DFT results

Within LAK on r2SCAN geometries, an O atom (bonded to 3 Ga; 3.21 Å from the defect) at an O vacancy with one H 2.2 Å away (charge -1; as H on metal; the missing O was bonded to 2 Ga and 1 Zn; the metals nearest to the vacant site are Ga at 1.4 Å, Ga at 1.6 Å, Zn at 2.4 Å, Ga at 2.7 Å and Zn at 3.1 Å) in amorphous Ga-Zn mixed oxide with a molar Ga-to-Zn ratio of 5:1 (remark: such values missed their lab check; a learned potential made the glass; metals trap two of the electrons) is found to have a quadrupole coupling C_Q of ¹⁷O of 4.73 MHz.
the antipolar Pbca phase of HfO₂ with 12.5% Ti substitution on the cation sublattice (polar-phase (111) in-plane lattice, ε∥ = 0%, this phase in its lowest-energy epitaxial orientation, single quasirandom Hf₂₈Ti₄O₆₄ supercell) was studied in r2SCAN+rVV10, where its mean Bader charge of Ti equals 2.36 e, its mean Bader charge of Hf equals 2.73 e and its mean Bader charge of O equals -1.34 e.
Within harmonic transition-state theory on rev-vdW-DF2, SiICH₂CHCH₂* → CH₂CHCH₂* + SiI* on the Ni/Si-terminated NiSi(010) surface (b < a < c) (remark: this method missed its lab check on barriers; the saddle has no imaginary mode on a rigid slab; the barrier may be too low, as DFT didn't follow the whole path) is found to have a log10 of the forward rate constant in s⁻¹ (200 °C) of 1.7, a log10 of the forward rate constant in s⁻¹ (300 °C) of 3.7, a log10 of the forward rate constant in s⁻¹ (400 °C) of 5.0 and a log10 of the backward rate constant in s⁻¹ (300 °C, per site at unit coverages) of 3.7.
Within RPBE on r2SCAN geometries, vacancy-mediated vanadium diffusion in trinickel silicide (Ni₃Si) [Pm3̄m, no. 221] (substitutional on the Ni site, paired with a Ni vacancy, chemical potentials limited by the elemental phases or spontaneous vacancy formation, competing compounds neglected) (remark: the same calculation in r2SCAN missed its lab check; an upper bound; diffusion in real samples may be far faster) is found to have an activation energy of diffusion with equilibrium vacancies (Ni-rich) of 2.21 eV and an activation energy of diffusion with equilibrium vacancies (Si-rich) of 1.65 eV.